First-principles data

At the r2SCAN level, the Re_Al defect in Al5O12Y3 garnet (16a site, CN = 6 (O), d_avg = 1.92 Å) (remark: the spin is unsure) shows a number of unpaired spins in charge state -2 of 0.0, a μ_Re in the PAW sphere at defect charge state q = +3 of 0.81 Bohr magnetons, a μ_Re in the PAW sphere at defect charge state q = +2 of 1.64 Bohr magnetons, a μ_Re in the PAW sphere at defect charge state q = +1 of 2.51 Bohr magnetons, a μ_Re in the PAW sphere at defect charge state q = 0 of 1.72 Bohr magnetons and a μ_Re in the PAW sphere at defect charge state q = -1 of 0.96 Bohr magnetons.